| formula | functional | result |
|---|---|---|
| tetragonal TaMoN(001)/cubic trivanadium silicide (100) interface | r2SCAN+rVV10 | work of separation 2.52 J/m²; shortest distance across 2.14 Å; contact potential -1.76 eV |
| Pnma ThS2(100) on Pm-3m BaSnO3(100) | r2SCAN+rVV10 | work of separation 0.462 J/m²; shortest distance across 2.69 Å; interface dipole -0.163 eV |